Relaxed structures from a DFT study of these cases:
- an N vacancy with added 2 F near the interface of Si3N4 on the polar faces of GaN
- an N vacancy near the interface of Si3N4 on the polar faces of GaN

They can include metastable forms and reference structures, such as a clean host or a free molecule. Learned potentials proposed many of the starting structures, and made any amorphous part.

A periodic cell (F2Ga75H21N145Si50, charge +1), relaxed in r2SCAN:
293
Lattice="11.4786 0 0 -0.4415 11.4701 0 -0.2932 -0.2245 23.9293" pbc="T T T"
H 7.332 10.309 0.018
N 10.171 1.22 0.394
N 0.075 6.63 0.55
N 9.227 4.435 0.682
N 1.752 0.471 0.816
N 7.04 1.985 0.799
N 0.775 3.527 0.782
N 6.234 5.031 0.791
N 3.11 5.785 0.836
N 2.211 8.867 0.829
N 10.594 9.66 0.778
N 4.333 11.096 0.803
N 4.013 2.731 0.945
N 8.365 7.397 0.938
N 5.306 8.092 0.9
N 7.453 10.418 1.012
Ga 8.784 2.511 1.255
Ga 9.265 10.974 1.323
Ga 0.421 1.654 1.366
Ga 2.643 4.086 1.414
Ga 10.994 4.892 1.438
Ga 4.804 6.274 1.418
Ga 1.837 7.036 1.362
Ga 10.192 7.869 1.363
Ga 0.901 10.212 1.379
Ga 6.569 0.289 1.455
Ga 3.433 0.921 1.485
Ga 5.833 3.232 1.514
Ga 7.926 5.612 1.503
Ga 3.958 9.341 1.512
Ga 7.035 8.631 1.569
N 0.387 1.743 3.328
N 8.839 2.517 3.268
N 11.012 4.837 3.34
N 1.733 7.097 3.342
N 10.152 7.863 3.316
N 0.857 10.142 3.349
N 9.257 10.949 3.296
N 6.57 0.212 3.404
N 3.511 0.961 3.423
N 5.722 3.286 3.433
N 2.604 4.006 3.369
N 7.929 5.572 3.408
N 4.853 6.324 3.385
N 3.946 9.374 3.422
N 7.038 8.624 3.469
Ga 1.72 0.46 4.002
Ga 10.126 1.244 4.002
Ga 7.064 1.999 3.995
Ga 3.941 2.753 4.03
Ga 0.848 3.511 3.995
Ga 9.253 4.275 3.999
Ga 3.059 5.808 3.978
Ga -0.009 6.613 4.021
Ga 8.397 7.36 4.036
Ga 2.156 8.871 4.023
Ga 10.575 9.664 3.98
Ga 7.49 10.438 4.016
Ga 6.151 5.063 4.054
Ga 5.263 8.091 4.067
Ga 4.381 11.168 4.069
N 0.838 3.515 5.947
N 9.244 4.28 5.942
N 3.047 5.809 5.941
N 10.558 9.658 5.935
N 1.714 0.466 5.965
N 10.12 1.231 5.959
N 7.04 1.991 5.951
N 3.929 2.755 5.977
N 6.146 5.049 5.983
N -0.039 6.589 5.961
N 8.373 7.358 5.968
N 5.252 8.103 5.996
N 2.153 8.883 5.968
N 7.481 10.422 5.962
N 4.371 11.168 6.006
Ga 6.586 0.213 6.613
Ga 3.473 0.977 6.625
Ga 0.406 1.739 6.631
Ga 8.793 2.499 6.602
Ga 5.7 3.254 6.599
Ga 2.603 4.031 6.605
Ga 11.01 4.794 6.595
Ga 7.916 5.565 6.577
Ga 4.805 6.309 6.609
Ga 1.739 7.092 6.595
Ga 10.133 7.889 6.608
Ga 7.028 8.633 6.586
Ga 3.917 9.379 6.616
Ga 0.835 10.159 6.628
Ga 9.242 10.918 6.616
N 8.775 2.5 8.548
N 5.682 3.242 8.547
N 11.009 4.795 8.543
N 7.898 5.572 8.508
N 1.731 7.094 8.534
N 7.009 8.632 8.524
N 6.562 0.198 8.568
N 3.461 0.975 8.578
N 0.404 1.732 8.601
N 2.591 4.023 8.56
N 4.8 6.294 8.551
N 10.125 7.912 8.553
N 3.905 9.362 8.552
N 0.832 10.157 8.596
N 9.229 10.913 8.573
Ga 9.221 4.306 9.132
Ga -0.04 6.606 9.14
Ga 8.349 7.362 9.125
Ga 5.245 8.087 9.144
Ga 10.101 1.23 9.202
Ga 7.005 1.982 9.195
Ga 3.913 2.757 9.22
Ga 0.847 3.519 9.246
Ga 6.142 5.023 9.158
Ga 3.024 5.805 9.202
Ga 2.147 8.864 9.225
Ga 7.458 10.4 9.193
Ga 4.33 11.146 9.177
Ga 1.724 0.45 9.288
Ga 10.561 9.686 9.289
N 8.345 7.383 11.038
N 10.068 1.242 11.141
N 9.2 4.341 11.052
N 6.144 4.987 11.106
N 3.004 5.802 11.145
N -0.06 6.637 11.058
N 5.243 8.047 11.079
N 4.277 11.095 11.112
N 6.993 1.958 11.161
N 3.901 2.762 11.176
N 0.828 3.527 11.242
N 2.145 8.834 11.18
N 7.432 10.393 11.158
N 1.728 0.434 11.277
N 10.558 9.747 11.32
Ga 6.478 0.151 11.715
Ga 8.774 2.564 11.693
Ga 10.96 4.869 11.65
Ga 7.872 5.625 11.708
Ga 4.797 6.248 11.701
Ga 10.091 7.902 11.732
Ga 6.994 8.588 11.705
Ga 5.674 3.223 11.781
Ga 1.674 7.051 11.814
Ga 3.93 9.283 11.751
Ga 3.503 0.97 11.856
Ga 0.353 1.713 11.856
Ga 2.601 4.053 11.922
Ga 9.125 10.999 11.869
Ga 0.93 10.106 12.008
H 0.206 1.507 13.392
N 6.074 -0.044 13.541
H 3.834 1.147 13.458
N 8.918 2.945 13.546
N 10.774 5.196 13.58
N 8.063 5.773 13.626
N 4.994 6.086 13.599
N 9.978 7.82 13.629
N 6.958 8.275 13.595
N 1.384 7.123 13.735
N 4.038 8.668 13.743
N 2.936 4.257 13.799
N 8.991 -0.018 13.93
N 5.56 3.129 13.867
H -0.032 4.533 13.997
N 1.562 9.816 13.96
H 6.529 3.365 14.109
Si 9.127 4.567 14.071
Si 8.378 7.414 14.14
H 4.249 9.605 14.121
Si 5.469 7.595 14.187
Si -0.237 6.831 14.252
H 0.423 2.649 14.422
Si 4.539 4.635 14.355
Si 5.533 1.298 14.54
Si 2.365 8.329 14.477
H 9.292 10.956 14.475
Si 6.925 11.154 14.619
Si 8.788 1.701 14.696
N 0.527 3.381 15.132
Si 0.882 10.591 15.25
N 7.207 1.354 15.267
Si 2.149 3.885 15.257
N 1.493 0.798 15.526
N 9.179 4.318 15.74
N 10.65 10.624 15.654
N 8.435 7.846 15.85
N 4.605 0.426 15.899
N 10.061 1.821 15.885
N 3.33 2.719 15.86
N 5.649 7.621 15.902
N 6.549 10.149 15.929
N -0.407 6.777 16.004
Si 10.588 3.441 16.143
N 4.678 4.814 16.095
Si -0.143 0.788 16.249
N 2.765 8.029 16.173
Si 2.99 1.161 16.302
H 9.033 5.114 16.347
N 1.925 5.235 16.387
Si 6.993 8.556 16.431
Si 9.781 7.571 16.872
Si 4.336 7.905 16.903
N 1.263 10.03 16.906
Si 5.215 10.836 16.903
H 6.356 2.018 17.047
Si 4.502 3.324 16.981
Si 0.476 5.736 17.134
Si 3.411 5.372 17.2
Si -0.395 10.182 17.276
N 4.208 9.552 17.548
N 11.055 4.185 17.589
Si 2.474 9.148 17.603
N 5.645 2.33 17.717
H 6.767 6.054 17.813
N 10.283 8.894 17.916
N -0.208 0.301 17.98
N 2.584 1.331 17.973
N 9.371 6.426 18.064
N 4.009 6.677 18.109
N 7.003 8.711 18.147
N 6.781 0.082 18.165
N 3.456 3.982 18.209
H 2.023 0.583 18.349
H 8.652 2.185 18.43
N 0.577 6.716 18.586
Si 7.889 6.01 18.761
Si 7.273 10.3 18.851
N 9.511 2.192 18.976
Si 2.678 2.711 18.982
Si 9.996 3.87 18.98
Si 5.886 1.252 19.145
Si 10.166 0.647 19.285
N 8.323 4.439 19.273
N 2.06 8.833 19.35
Si 10.531 6.479 19.352
N 8.877 10.606 19.426
Si 10.056 9.265 19.604
Si 6.426 8.087 19.725
Si 4.236 6.236 19.825
Si 1.572 7.236 19.936
N 4.901 -0.04 19.984
N 1.267 2.969 20.045
N 10.876 4.927 20.045
N 5.412 4.895 20.149
N 3.78 2.343 20.218
N 7.47 6.856 20.236
N 6.43 2.464 20.325
N 2.508 5.803 20.283
N 9.878 7.744 20.299
N 4.824 7.885 20.297
N 6.547 9.728 20.305
Si 7.134 4.038 20.4
N 2.056 0.326 20.579
Si 1.06 4.63 20.61
N -0.09 9.872 20.577
Si 1.656 10.042 20.598
Si 0.852 1.481 20.816
Si 4.96 3.357 20.762
Si 4.71 9.729 20.803
Si 3.707 0.77 20.857
N 10.747 0.897 20.969
H -0.492 10.642 21.113
Si 8.67 7.373 21.454
H 0.119 8.18 21.512
N 0.69 7.334 21.561
N 3.072 9.901 21.692
Si 7.181 10.063 21.9
N 8.242 0.264 22.143
N 7.436 4.371 22.113
N 0.67 4.753 22.311
N 8.172 8.751 22.292
N 9.556 6.064 22.377
N 5.469 10.106 22.406
H 7.446 0.789 22.523
N 4.04 0.938 22.533
Si 9.667 1.225 22.457
F 0.813 1.877 22.522
N 9.979 3.017 22.48
N 4.919 3.577 22.46
H 5.585 6.175 22.586
F 2.546 3.174 22.659
Si -0.168 6.235 22.668
Si 8.964 4.447 22.832
Si 5.962 4.798 22.968
Si 4.022 10.808 22.989
Si 0.106 3.365 23.055
Si 3.893 2.482 23.19
H 1.984 8.641 23.737
H 10.229 9.418 23.686
H 5.048 7.932 23.81
H 8.012 7.313 23.855

A periodic cell (F2Ga75H21N145Si50, charge +1), relaxed in r2SCAN:
293
Lattice="11.4786 0 0 -0.4415 11.4701 0 -0.2932 -0.2245 23.9293" pbc="T T T"
H 7.33 10.308 0.02
N 10.17 1.22 0.395
N 0.074 6.63 0.552
N 9.226 4.435 0.683
N 1.75 0.472 0.818
N 7.039 1.985 0.801
N 0.773 3.527 0.784
N 6.233 5.031 0.792
N 3.109 5.785 0.837
N 2.21 8.867 0.83
N 10.593 9.66 0.779
N 4.332 11.097 0.805
N 4.011 2.731 0.947
N 8.363 7.397 0.939
N 5.304 8.092 0.902
N 7.451 10.418 1.014
Ga 8.782 2.511 1.256
Ga 9.264 10.974 1.325
Ga 0.419 1.655 1.367
Ga 2.642 4.086 1.416
Ga 10.992 4.892 1.44
Ga 4.802 6.274 1.419
Ga 1.836 7.036 1.364
Ga 10.19 7.869 1.365
Ga 0.899 10.212 1.381
Ga 6.567 0.289 1.456
Ga 3.431 0.922 1.487
Ga 5.832 3.233 1.516
Ga 7.925 5.613 1.504
Ga 3.957 9.342 1.513
Ga 7.034 8.631 1.571
N 0.386 1.743 3.33
N 8.838 2.517 3.27
N 11.011 4.837 3.341
N 1.732 7.097 3.344
N 10.151 7.863 3.318
N 9.255 10.949 3.298
N 6.568 0.212 3.405
N 3.509 0.961 3.425
N 5.721 3.286 3.434
N 2.602 4.006 3.371
N 7.928 5.572 3.409
N 4.852 6.324 3.386
N 3.945 9.374 3.424
N 0.856 10.142 3.351
N 7.037 8.624 3.471
Ga 1.718 0.46 4.004
Ga 10.125 1.245 4.003
Ga 7.062 1.999 3.997
Ga 3.939 2.753 4.032
Ga 0.846 3.512 3.997
Ga 9.252 4.276 4
Ga 3.058 5.808 3.98
Ga -0.01 6.614 4.023
Ga 8.396 7.36 4.037
Ga 2.154 8.872 4.025
Ga 10.573 9.664 3.982
Ga 7.488 10.438 4.017
Ga 6.15 5.063 4.056
Ga 5.262 8.092 4.069
Ga 4.38 11.168 4.07
N 0.837 3.515 5.948
N 9.243 4.281 5.943
N 3.046 5.81 5.942
N 10.557 9.658 5.937
N 1.712 0.466 5.967
N 10.119 1.231 5.96
N 7.038 1.992 5.952
N 3.928 2.756 5.979
N 6.144 5.049 5.984
N -0.04 6.589 5.963
N 8.372 7.358 5.97
N 5.25 8.103 5.997
N 2.152 8.883 5.97
N 7.479 10.423 5.964
N 4.369 11.169 6.008
Ga 6.585 0.213 6.615
Ga 3.471 0.977 6.627
Ga 0.404 1.739 6.633
Ga 8.792 2.499 6.604
Ga 5.699 3.254 6.601
Ga 2.601 4.031 6.607
Ga 11.009 4.795 6.596
Ga 7.915 5.565 6.578
Ga 4.804 6.31 6.611
Ga 1.737 7.092 6.597
Ga 10.132 7.889 6.609
Ga 7.026 8.634 6.587
Ga 3.916 9.379 6.618
Ga 0.834 10.16 6.63
Ga 9.241 10.918 6.618
N 8.774 2.501 8.55
N 5.681 3.242 8.548
N 11.008 4.795 8.545
N 7.896 5.572 8.51
N 1.73 7.094 8.536
N 7.008 8.632 8.526
N 6.561 0.198 8.57
N 3.459 0.975 8.58
N 0.403 1.733 8.602
N 2.59 4.024 8.561
N 4.798 6.294 8.553
N 10.124 7.912 8.555
N 3.903 9.362 8.554
N 0.831 10.157 8.598
N 9.228 10.914 8.575
Ga 9.22 4.306 9.133
Ga -0.042 6.606 9.142
Ga 8.348 7.362 9.127
Ga 5.244 8.088 9.146
Ga 10.1 1.23 9.204
Ga 7.004 1.983 9.196
Ga 3.911 2.757 9.221
Ga 0.846 3.519 9.248
Ga 6.141 5.023 9.159
Ga 3.023 5.805 9.203
Ga 2.145 8.864 9.226
Ga 7.456 10.4 9.194
Ga 4.329 11.146 9.178
Ga 1.722 0.45 9.29
Ga 10.559 9.686 9.29
N 8.344 7.383 11.04
N 10.066 1.242 11.142
N 9.199 4.341 11.054
N 6.143 4.987 11.108
N 3.003 5.802 11.147
N -0.061 6.637 11.06
N 5.242 8.047 11.081
N 4.276 11.095 11.114
N 6.992 1.958 11.163
N 3.9 2.762 11.177
N 0.827 3.528 11.243
N 2.144 8.835 11.182
N 7.43 10.393 11.159
N 1.727 0.434 11.278
N 10.557 9.747 11.322
Ga 6.477 0.151 11.717
Ga 8.773 2.564 11.695
Ga 10.959 4.869 11.652
Ga 7.871 5.626 11.71
Ga 4.796 6.248 11.703
Ga 10.089 7.902 11.733
Ga 6.993 8.588 11.707
Ga 5.673 3.223 11.782
Ga 1.673 7.052 11.815
Ga 3.929 9.283 11.752
Ga 3.502 0.97 11.858
Ga 0.352 1.713 11.857
Ga 2.6 4.053 11.923
Ga 9.124 10.999 11.87
Ga 0.928 10.106 12.01
H 0.204 1.509 13.394
N 6.072 -0.044 13.543
H 3.832 1.146 13.459
N 8.916 2.945 13.548
N 10.773 5.196 13.582
N 8.062 5.773 13.627
N 4.993 6.086 13.601
N 9.977 7.82 13.631
N 6.957 8.275 13.596
N 1.383 7.123 13.736
N 4.037 8.668 13.745
N 2.934 4.257 13.801
N 8.99 -0.018 13.932
N 5.558 3.128 13.868
H -0.034 4.533 13.999
N 1.561 9.816 13.962
H 6.528 3.365 14.11
Si 9.126 4.567 14.073
Si 8.377 7.414 14.141
H 4.248 9.605 14.123
Si 5.468 7.595 14.189
Si -0.238 6.831 14.254
H 0.422 2.649 14.423
Si 4.538 4.635 14.356
Si 5.532 1.298 14.542
Si 2.364 8.329 14.478
H 9.291 10.957 14.476
Si 6.924 11.153 14.62
Si 8.787 1.701 14.697
N 0.526 3.381 15.133
N 7.206 1.353 15.268
Si 2.148 3.885 15.259
Si 0.88 10.591 15.251
N 1.491 0.798 15.528
N 9.178 4.319 15.741
N 10.649 10.624 15.656
N 4.604 0.426 15.9
N 10.059 1.821 15.887
N 3.329 2.719 15.862
N 5.647 7.621 15.903
N 8.434 7.846 15.852
N 6.547 10.149 15.931
N -0.409 6.777 16.005
Si 10.587 3.441 16.144
N 4.677 4.814 16.096
N 2.764 8.029 16.174
Si -0.144 0.788 16.251
Si 2.989 1.161 16.303
H 9.032 5.114 16.349
N 1.924 5.235 16.389
Si 6.991 8.556 16.432
Si 9.78 7.571 16.873
Si 4.335 7.905 16.905
N 1.262 10.03 16.907
Si 5.214 10.836 16.904
H 6.355 2.017 17.049
Si 4.501 3.324 16.982
Si 0.475 5.736 17.136
Si 3.41 5.372 17.202
Si -0.396 10.182 17.277
N 4.207 9.552 17.549
N 11.054 4.185 17.59
Si 2.473 9.148 17.605
N 5.644 2.33 17.718
H 6.766 6.055 17.815
N 10.282 8.894 17.918
N -0.209 0.301 17.982
N 2.583 1.331 17.975
N 9.369 6.426 18.066
N 4.008 6.677 18.111
N 7.002 8.711 18.149
N 6.779 0.082 18.167
N 3.455 3.981 18.211
H 2.021 0.583 18.35
H 8.652 2.184 18.429
N 0.575 6.716 18.587
Si 7.888 6.01 18.763
Si 7.272 10.3 18.853
N 9.509 2.192 18.977
Si 2.677 2.711 18.983
Si 9.994 3.87 18.982
Si 5.885 1.252 19.146
Si 10.165 0.647 19.286
N 8.321 4.439 19.274
Si 10.53 6.479 19.354
N 2.058 8.833 19.351
N 8.875 10.606 19.428
Si 10.055 9.266 19.606
Si 6.424 8.087 19.727
Si 4.234 6.236 19.827
Si 1.571 7.236 19.938
N 4.899 -0.04 19.985
N 1.265 2.969 20.047
N 10.874 4.927 20.047
N 3.779 2.343 20.219
N 5.41 4.895 20.15
N 7.468 6.856 20.238
N 6.429 2.464 20.326
N 2.507 5.803 20.284
N 9.877 7.744 20.301
N 4.823 7.885 20.298
N 6.546 9.728 20.306
Si 7.133 4.038 20.402
N 2.054 0.326 20.58
Si 1.058 4.63 20.611
N -0.091 9.872 20.58
Si 1.655 10.042 20.6
Si 0.851 1.481 20.818
Si 4.959 3.357 20.763
Si 4.709 9.729 20.805
Si 3.706 0.77 20.858
N 10.745 0.897 20.97
H -0.493 10.642 21.115
Si 8.668 7.373 21.456
H 0.118 8.181 21.514
N 0.689 7.334 21.563
N 3.07 9.901 21.693
Si 7.179 10.063 21.902
N 8.241 0.264 22.144
N 7.435 4.371 22.115
N 0.669 4.753 22.312
N 8.17 8.751 22.294
N 9.554 6.064 22.379
N 5.467 10.107 22.408
H 7.444 0.79 22.524
N 4.037 0.938 22.535
Si 9.666 1.226 22.458
F 0.812 1.877 22.523
N 9.977 3.018 22.481
N 4.918 3.577 22.462
H 5.584 6.174 22.586
F 2.545 3.175 22.66
Si -0.17 6.235 22.67
Si 8.962 4.447 22.834
Si 5.961 4.798 22.969
Si 4.021 10.808 22.99
Si 0.105 3.365 23.057
Si 3.891 2.482 23.191
H 1.983 8.642 23.738
H 10.229 9.419 23.688
H 5.046 7.932 23.812
H 8.01 7.314 23.857

A periodic cell (F2Ga75H21N145Si50, charge +1), relaxed in r2SCAN:
293
Lattice="11.4786 0 0 -0.4415 11.4701 0 -0.2932 -0.2245 23.9293" pbc="T T T"
H 7.17 10.388 0.015
N 10.084 1.227 0.384
N 0.041 6.623 0.554
N 6.672 2.033 0.653
N 9.183 4.427 0.669
N 1.684 0.466 0.784
N 0.758 3.509 0.775
N 6.209 5.052 0.823
N 3.093 5.777 0.835
N 2.156 8.844 0.83
N 10.541 9.664 0.768
N 4.272 11.039 0.803
N 4.05 2.683 0.903
N 8.329 7.419 0.927
N 5.267 8.098 0.901
N 7.376 10.468 1.001
Ga 8.657 2.523 1.136
Ga 0.364 1.656 1.348
Ga 2.664 4.036 1.307
Ga 9.208 10.969 1.308
Ga 3.367 0.92 1.446
Ga 10.975 4.88 1.424
Ga 4.77 6.295 1.418
Ga 1.795 7.006 1.362
Ga 10.166 7.866 1.352
Ga 0.852 10.203 1.36
Ga 6.443 0.264 1.48
Ga 7.907 5.639 1.5
Ga 3.891 9.306 1.531
Ga 6.995 8.653 1.554
Ga 5.708 3.388 1.713
N 8.724 2.497 3.162
N 0.329 1.737 3.309
N 2.58 3.984 3.311
N 10.967 4.819 3.325
N 1.696 7.079 3.341
N 10.117 7.857 3.308
N 0.815 10.132 3.334
N 9.204 10.939 3.279
N 6.512 0.228 3.4
N 3.456 0.949 3.402
N 7.892 5.578 3.405
N 4.82 6.324 3.388
N 3.9 9.363 3.434
N 6.997 8.628 3.457
N 5.679 3.301 3.553
Ga 1.666 0.449 3.992
Ga 10.061 1.243 3.957
Ga 7.017 1.987 4.038
Ga 0.822 3.505 3.964
Ga 9.203 4.259 3.962
Ga 3.023 5.784 3.961
Ga -0.05 6.6 4.014
Ga 8.365 7.368 4.033
Ga 2.107 8.856 4.025
Ga 10.533 9.659 3.97
Ga 7.444 10.436 4.012
Ga 3.863 2.733 4.051
Ga 6.126 5.105 4.105
Ga 5.225 8.091 4.074
Ga 4.316 11.161 4.072
N 10.077 1.233 5.92
N 0.812 3.509 5.921
N 9.209 4.263 5.909
N 3.02 5.796 5.929
N 10.523 9.655 5.924
N 1.678 0.458 5.953
N 7.008 1.983 5.968
N 3.891 2.744 5.987
N 6.119 5.054 6.013
N -0.072 6.58 5.952
N 8.343 7.354 5.963
N 5.222 8.099 5.998
N 2.119 8.874 5.966
N 7.443 10.42 5.953
N 4.335 11.164 6.003
Ga 6.55 0.201 6.626
Ga 3.434 0.966 6.635
Ga 0.369 1.736 6.611
Ga 8.766 2.494 6.607
Ga 5.663 3.251 6.609
Ga 2.567 4.026 6.611
Ga 10.979 4.782 6.577
Ga 7.899 5.561 6.582
Ga 4.768 6.31 6.623
Ga 1.709 7.078 6.59
Ga 10.106 7.884 6.605
Ga 6.999 8.628 6.59
Ga 3.884 9.371 6.619
Ga 0.801 10.152 6.626
Ga 9.209 10.918 6.604
N 8.757 2.496 8.544
N 5.661 3.236 8.55
N 10.989 4.786 8.526
N 7.885 5.565 8.508
N 1.714 7.084 8.528
N 10.108 7.905 8.547
N 6.993 8.627 8.525
N 6.541 0.191 8.572
N 3.439 0.966 8.58
N 0.381 1.727 8.58
N 2.571 4.017 8.559
N 4.78 6.29 8.558
N 3.886 9.356 8.551
N 0.812 10.147 8.588
N 9.21 10.91 8.56
Ga 9.208 4.3 9.138
Ga -0.057 6.596 9.137
Ga 8.335 7.356 9.129
Ga 10.085 1.224 9.201
Ga 6.988 1.978 9.199
Ga 3.891 2.749 9.228
Ga 0.827 3.511 9.244
Ga 6.127 5.018 9.164
Ga 3.006 5.798 9.21
Ga 5.229 8.084 9.152
Ga 2.128 8.855 9.224
Ga 7.442 10.396 9.198
Ga 4.309 11.138 9.189
Ga 1.699 0.442 9.284
Ga 10.541 9.68 9.288
N 8.343 7.373 11.039
N 10.061 1.237 11.135
N 9.198 4.335 11.054
N 6.14 4.98 11.11
N 3.001 5.795 11.15
N -0.063 6.628 11.054
N 5.243 8.043 11.082
N 4.272 11.089 11.118
N 6.99 1.957 11.159
N 3.892 2.752 11.176
N 0.825 3.521 11.236
N 2.143 8.826 11.175
N 7.428 10.39 11.158
N 1.711 0.423 11.259
N 10.55 9.737 11.314
Ga 6.473 0.15 11.72
Ga 8.772 2.56 11.7
Ga 10.959 4.862 11.658
Ga 7.87 5.618 11.72
Ga 4.794 6.245 11.709
Ga 10.09 7.892 11.736
Ga 6.997 8.583 11.71
Ga 5.665 3.212 11.782
Ga 1.67 7.045 11.818
Ga 3.927 9.277 11.758
Ga 3.482 0.958 11.871
Ga 0.348 1.706 11.855
Ga 2.6 4.045 11.932
Ga 9.124 10.995 11.876
Ga 0.926 10.098 12.005
H 3.731 1.103 13.445
H 0.207 1.512 13.392
N 8.944 2.942 13.549
N 6.108 -0.013 13.55
N 10.791 5.189 13.585
N 8.079 5.764 13.634
N 5.01 6.088 13.603
N 9.995 7.81 13.632
N 6.983 8.273 13.597
N 1.399 7.114 13.737
N 4.056 8.669 13.742
N 2.951 4.258 13.806
N 9.028 -0.019 13.928
N 5.58 3.121 13.872
N 1.57 9.803 13.946
H -0.016 4.526 14.006
H 6.551 3.376 14.091
Si 9.148 4.562 14.086
H 4.26 9.605 14.128
Si 8.399 7.405 14.153
Si 5.493 7.598 14.193
Si -0.22 6.823 14.264
H 0.443 2.66 14.444
Si 4.554 4.637 14.362
Si 2.381 8.321 14.48
H 9.33 10.956 14.477
Si 5.617 1.319 14.582
Si 6.966 11.155 14.621
Si 8.838 1.703 14.707
N 0.55 3.39 15.153
Si 0.897 10.587 15.235
N 7.265 1.357 15.286
Si 2.174 3.89 15.275
N 1.531 0.793 15.503
N 10.669 10.641 15.65
N 9.2 4.314 15.753
N 4.664 0.446 15.892
N 10.099 1.826 15.902
N 3.359 2.72 15.865
N 5.687 7.634 15.901
N 8.465 7.828 15.864
N 6.598 10.161 15.938
N -0.385 6.764 16.01
N 4.706 4.814 16.095
Si 10.613 3.45 16.178
N 2.796 8.026 16.17
Si -0.096 0.798 16.253
Si 3.038 1.147 16.27
H 9.034 5.1 16.368
N 1.962 5.238 16.406
Si 7.033 8.566 16.438
Si 9.81 7.55 16.897
Si 4.369 7.907 16.897
N 1.278 10.011 16.877
Si 5.264 10.852 16.918
Si 4.542 3.325 16.979
H 6.439 2.055 17.103
Si 3.447 5.364 17.221
Si 0.508 5.737 17.155
Si -0.374 10.18 17.266
N 4.239 9.562 17.521
N 11.09 4.194 17.614
Si 2.508 9.166 17.59
N 5.694 2.361 17.733
N 2.649 1.251 17.943
H 6.821 6.022 17.87
N 10.295 8.902 17.91
N -0.143 0.302 17.985
N 9.418 6.412 18.102
N 4.083 6.673 18.098
N 6.779 0.107 18.196
N 3.492 3.959 18.22
N 7.057 8.744 18.15
H 2.012 0.544 18.278
H 8.72 2.205 18.564
N 0.602 6.759 18.572
Si 7.953 5.981 18.813
Si 2.736 2.635 18.941
Si 7.318 10.344 18.864
N 9.609 2.202 19.058
Si 10.117 3.879 19.076
Si 5.814 1.283 19.185
Si 10.266 0.655 19.321
N 2.107 8.87 19.337
N 8.391 4.429 19.37
Si 10.602 6.446 19.397
N 8.94 10.636 19.434
Si 10.099 9.268 19.6
Si 6.502 8.106 19.71
Si 4.28 6.276 19.826
N 1.321 2.91 19.938
Si 1.587 7.285 19.911
N 4.942 -0.155 20.014
N 3.98 2.191 20.06
N 11.031 4.926 20.103
N 5.405 4.885 20.228
N 2.582 5.942 20.243
N 7.51 6.865 20.261
N 9.925 7.75 20.306
N 4.896 7.902 20.27
N 6.628 9.732 20.322
N 6.46 2.442 20.399
Si 7.134 4.018 20.434
N -0.039 9.894 20.552
Si 1.709 10.035 20.616
N 2.15 0.312 20.685
Si 1.435 4.582 20.748
Si 0.97 1.504 20.832
Si 4.91 3.352 20.834
Si 4.768 9.671 20.804
Si 3.811 0.715 20.899
N 10.869 0.914 21.05
H -0.438 10.648 21.114
F 2.821 3.953 21.531
Si 8.718 7.39 21.457
H 0.151 8.219 21.544
N 0.718 7.372 21.577
H 7.52 0.892 21.727
N 3.106 9.813 21.73
Si 7.236 10.044 21.919
N 8.273 0.28 22.072
N 7.435 4.388 22.149
N 8.253 8.762 22.331
Si 9.695 1.232 22.436
N 0.723 4.789 22.373
N 9.574 6.069 22.377
N 5.524 9.981 22.44
N 4.279 0.846 22.547
F 1.147 2.131 22.478
N 10.006 3.023 22.478
N 4.977 3.472 22.544
H 5.496 6.141 22.608
Si -0.149 6.246 22.64
Si 8.976 4.467 22.817
Si 0.127 3.4 23.042
Si 5.945 4.789 22.981
Si 4.059 10.667 22.985
Si 4.842 2.109 23.493
H 1.944 8.611 23.738
H 10.157 9.405 23.677
H 7.989 7.343 23.842
H 5.001 7.945 23.811
